## Si(100)-p(2×2) (clean, buckled dimers), Cl atom (in Cl4Ta; bonded to Ta; one of 3 alike) of reacted TaCl5 (split into Cl4Ta (on Si) and Cl (on Si)), surface concentration Γ = 0.85 nm⁻²
r²SCAN+rVV10 results
remark: other products may be lower
chlorine–tantalum bond length: 2.30 Å
height above the topmost non-hydrogen atom of the adsorbate-free surface: 1.3 Å

## Mo(110), with half a layer of O in threefold hollows (2×1), Cl atom (in Cl4Ta; bonded to Ta, and to 2 Mo of the surface) of reacted TaCl5 (split into Cl4Ta (on Mo and O) and Cl (on Mo)), coverage 0.89 per nm²
r²SCAN+rVV10 results
remark: other products may be lower
chlorine–tantalum bond length: 2.55 Å
shortest Cl(adsorbate)–Mo(surface) bond length: 2.55 Å
longest Cl–Mo(surf) bond length: 2.87 Å
height above the topmost non-hydrogen atom of the adsorbate-free surface: 1.2 Å

## (0001) surface of β-Si3N4 with NH2 and NH coverages of 6.0 and 6.0 nm⁻², Cl atom (in Cl3H2NTa; bonded to Ta; one of 3 alike) of the adsorbed product of the step N-TaCl4* + NH3 → N-TaCl3(NH2)* + HCl (earlier: TaCl5 binds at N-H and loses Cl as HCl), surface concentration Γ = 0.67 nm⁻²
r²SCAN+rVV10 results
remark: the product may have lower forms
chlorine–tantalum bond length: 2.38 Å
height above the topmost non-hydrogen atom of the adsorbate-free surface: 2.4 Å

## surface-hydroxylated m-HfO2(001) (7.6 OH_br/nm²), Cl atom (in Cl4Ta; bonded to Ta, and to Hf of the surface) of the adsorbed product of the step O-H* + TaCl5 → O-TaCl4* + HCl, surface concentration Γ = 0.95 nm⁻²
r²SCAN+rVV10 results
remark: the product may have lower forms
chlorine–tantalum bond length: 2.47 Å
d(Cl–Hf_surf): 2.73 Å
height above the topmost non-hydrogen atom of the adsorbate-free surface: 1.2 Å